First-principles data

r²SCAN gives NiU2Si3 [P6/mmm] a density of 9.20 g/cm³, an energy above competing phases of -17 meV/atom, a cohesive energy of 5.51 eV/atom and a states at Fermi level of 0.72 per eV per atom.